Computed values

Ca3LaCr2Ti2O12 (P1) by r2SCAN+U → energy above hull 14 meV/atom, density 4.83 g/cm³